Formula, Space group, System, Theory, Remark, ΔE_sub [eV]
InGaP2, P-4m2, "Sn substituting for Ga (site 3 of 3), 1 in 8", HSE, -, 1.90
sudovikovite (platinum diselenide), -, "Pt-site Sb, 1/9 substitution", rev-vdW-DF2, -, 0.82
hexagonal zinc(II) selenide, -, "Zn-site Ca, 1/24 substitution", r2SCAN+D3(BJ)-ATM, -, -1.83
bcc chromium metal, -, "substitutional Y impurity, 1/32 substitution", HSE, -, 4.44
SnGe5C2, Cm, "N substituting for C (next to 2 Ge and 2 Sn), 1 in 8", GGA-PBEsol, doubtful: it relaxed to a cell whose proportions differ from the given one's by over 8%, -0.60
In6GaPAs6, "Cm, monoclinic", "As-site Si (site 2 of 6), 1/18 substitution", r²SCAN, -, 1.74
HPbSeBr, C2/m, "I substituting for Br, 1 in 6", r²SCAN, doubtful: it includes the strain energy of another functional's geometry, 0.44
lutetium orthovanadate, "C2/c, monoclinic", "Lu-site La, 1/4 substitution", rSCAN, doubtful: it includes the strain energy of another functional's geometry, 0.08
Sn3AsTe2, P-1, "P substituting for Te, 1 in 12", r²SCAN, doubtful: it includes the strain energy of another functional's geometry, 0.89
LaRu2Ga2, "I4/mmm, tetragonal", "Ru-site Pd, 1/10 substitution", BEEF-vdW, doubtful: it includes the strain energy of another functional's geometry, -1.34
AcAlS3, "C2/m, monoclinic", "S-site Te (next to 2 Al), 1/18 substitution", PET-OMat-S (machine-learned potential), -, 1.85
Y2MnIr4Si3, "P-4m2, tetragonal", "Y-site Sc, 1/8 substitution", r²SCAN, not the ground state, 0.57
2H-tungsten telluride, "P63/mmc, hexagonal", "W-site Pt, 1/8 substitution", SevenNet-0 (machine-learned potential), doubtful: it includes the strain energy of another functional's geometry, -0.18
SiN2, Pa-3, "Ge substituting for Si, 1 in 8", LAK, doubtful: it includes the strain energy of another functional's geometry, 2.50
orthorhombic perovskite YGaO3, -, "Ga-site Zn, 1/8 substitution", BEEF-vdW, doubtful: it includes the strain energy of another functional's geometry, 2.79
PbCO2Cl, "C2/m, monoclinic", "Cl-site Te, 1/8 substitution", MACE-MPA-0 (machine-learned potential), -, 2.25
Ti2Co, "Fd-3m, cubic", "Ti-site Nb (6-fold site), 1/16 substitution", r²SCAN, -, 0.50
SnGe5SSe5, "Pm, monoclinic", "Se-site Te (site 5 of 5), 1/10 substitution", rSCAN, -, 0.36
Sc7Si2Te2, "Imm2, orthorhombic", "Te-site Br (7-fold site), 1/6 substitution", GGA-PBEsol, -, 0.30
copper zinc tin sulfide, "I-42m, tetragonal", "Zn-site Pt, 1/4 substitution", MACE-MPA-0 (machine-learned potential), -, 1.70
Zr3IrN, "Cmcm, orthorhombic", "Zr-site Hf (15-fold site), 1/18 substitution", HSE, -, -0.04
LaB2C, "R-3m, rhombohedral", "La-site Ta (3-fold site), 1/6 substitution", r2SCAN+D3(BJ)-ATM+SOC, doubtful: it includes the strain energy of another functional's geometry, 2.21
pyrite-type iridium dioxide, -, "O-site F, 1/16 substitution", GGA-PBEsol, -, 0.40
Nb6Al7, "R-3m, rhombohedral", "Al-site Hg (6-fold site), 1/28 substitution", BEEF-vdW, doubtful: it includes the strain energy of another functional's geometry, 1.17
palladium silicide, "P31m, trigonal", "Pd-site Ge (4-fold site), 1/18 substitution", PET-MAD-S 1.6 (machine-learned potential), -, 2.73
Ga6AlP2As5, Cm, "Se substituting for P (next to 1 Al and 3 Ga), 1 in 6", r2SCAN+rVV10, -, 0.88
Cd3Zn5Te8, "Pmm2, orthorhombic", "Te-site Cl (site 5 of 6), 1/16 substitution", r2SCAN+D3(BJ)-ATM, doubtful, 0.41
InGaSe2, "P-6m2, hexagonal", "Ga-site Pb (next to 1 In and 3 Se), 1/12 substitution", DFT-LDA, doubtful: it includes the strain energy of another functional's geometry, 1.25
VIr2Al8, Immm, "Si substituting for Al (next to 7 Al, 3 Ir and 1 V), 1 in 32", HSE, -, 0.36
ZrIr5P, P4/mmm, "Nb substituting for Zr, 1 in 4", HSE, -, 0.35
Ag3CuF8, "R-3m, rhombohedral", "Cu-site Zn, 1/4 substitution", r²SCAN, -, -1.80
MgCd3Zn2O6, "R3, rhombohedral", "Mg-site Ca, 1/4 substitution", HSE, -, -0.63